Fe6N [P-31m]; SevenNet-l3i5 (machine-learned potential) (remark: without LO-TO splitting); highest phonon wavenumber at q = 0 (without LO–TO splitting) 522 1/cm
Sr2ZrPbO6 [I4/m]; SevenNet-0 (machine-learned potential) (remark: without LO-TO splitting); highest phonon wavenumber at q = 0 (without LO–TO splitting) 706 1/cm
Co3PdNi4 [Pmm2]; EAM (force field) (remark: without LO-TO splitting); highest phonon wavenumber at q = 0 (without LO–TO splitting) 303 1/cm
NiCu6 [C2/m]; GGA-PBEsol (remark: without LO-TO splitting); highest phonon wavenumber at q = 0 (without LO–TO splitting) 271 1/cm
Ge3STe2 [Cm]; optB88-vdW (remark: without LO-TO splitting); highest phonon wavenumber at q = 0 (without LO–TO splitting) 224 1/cm
Cd5ZnS5Se [Cm]; Stillinger-Weber (force field) (remark: without LO-TO splitting); highest phonon wavenumber at q = 0 (without LO–TO splitting) 420 1/cm
Li4UO5 [I4/m], under biaxial strain of +1.5% in the (001) plane; N12 (remark: without LO-TO splitting); highest phonon wavenumber at q = 0 (without LO–TO splitting) 707 1/cm
Ir5NiSi6 [C2/m]; MACE-MPA-0 (machine-learned potential) (remark: without LO-TO splitting); highest phonon wavenumber at q = 0 (without LO–TO splitting) 374 1/cm
InMgSb [R3m]; PET-OMAD-S (machine-learned potential) (remark: without LO-TO splitting); highest phonon wavenumber at q = 0 (without LO–TO splitting) 234 1/cm
C2H3AuClN [P21/m], at 0.5 GPa; r2SCAN+D3(BJ) (remark: without LO-TO splitting); highest phonon wavenumber at q = 0 (without LO–TO splitting) 3120 1/cm
neptunium [P4/nmm], under biaxial strain of +1.2% in the (001) plane; SOGGA11 (remark: without LO-TO splitting); highest phonon wavenumber at q = 0 (without LO–TO splitting) 179 1/cm
zinc metaborate [I4/m]; GGA-PBEsol (remark: without LO-TO splitting); highest phonon wavenumber at q = 0 (without LO–TO splitting) 1199 1/cm
Pb2SnZnTe4 [C2/m]; SevenNet-l3i5 (machine-learned potential) (remark: without LO-TO splitting); highest phonon wavenumber at q = 0 (without LO–TO splitting) 114 1/cm
BaAl2TiO6 [R-3]; MACE-MPA-0+D3(BJ) (machine-learned potential) (remark: without LO-TO splitting); highest phonon wavenumber at q = 0 (without LO–TO splitting) 644 1/cm
FrKAlAgCl6 [F-43m]; PET-MAD-S 1.6 (machine-learned potential) (remark: without LO-TO splitting); highest phonon wavenumber at q = 0 (without LO–TO splitting) 311 1/cm
LiBi4Nb3O14 [C2/c]; GGA-PBEsol (remark: without LO-TO splitting); highest phonon wavenumber at q = 0 (without LO–TO splitting) 832 1/cm